Sc2Zr2Mn3Fe3Ru2 (P-6m2) / r2SCAN / shear modulus: 65 GPa / Young's modulus: 163 GPa
scandium gallium aluminum telluride Sc₂GaAlTe₆ (Pmn2₁, #31) / r2SCAN / net moment: 0.00 μB per atom
Ag₂SrSiTe₄ (I4̄2m, #121) / r2SCAN / density: 5.62 g/cm³ / energy above competing phases: 28 meV/atom / cohesive energy: 3.23 eV/atom
nickel tantalum oxide Ni₅Ta₄O₁₅ (P3̄, #147) / HSE06 / theoretical band gap: 4.65 eV
CsTlF3 (Fm-3m), (331) surface / r²SCAN+rVV10 / surface energy: 0.32 J/m²
Sn₇In₉OTe₁₅ (101̄0) surface (R3m, #160) / r²SCAN+rVV10 / surface energy: 0.36 J/m²
La-Ru-Ga compound La₆RuGa₂ (P6̄2m, #189), (202̄1)-oriented surface / r2SCAN / surface energy: 0.81 J/m²
titanium mercury oxide Ti₂HgO (P3̄m1, #164) / r2SCAN / bulk modulus: 144 GPa
BaAgAl4Si2 (R-3m) / r2SCAN / energy of formation: -0.22 eV per atom
magnesium vanadium oxide Mg₅V₄O₉ (P3̄1m, #162) / r2SCAN / shear modulus: 116 GPa / Young's modulus: 285 GPa
Zr-Ru-Pd-Pb compound Zr₂RuPd₂Pb₂ (I4/mmm, #139), (001)-oriented surface, slab: large / r2SCAN / adsorption energy of CO by r2SCAN: -0.05 eV
SrCu10MnSb4S13 (Fmm2) / HSE06 / volume: 20.6 Å³ per atom
Ti9C6Bi2 (Cm) / r2SCAN (remark: the magnetic order is undecided) / net moment: 0.05 μB per atom
platinum scandium chloride PtSc₆Cl₁₀ (P1̄, #2) / r²SCAN+rVV10 / volume: 23.3 Å³ per atom
magnesium palladium silicide MgPdSi (Pnma, #62) / r2SCAN / energy of formation: -0.55 eV per atom
MgZn3Pt2O8 (Cmm2) / r2SCAN / theoretical band gap: 1.16 eV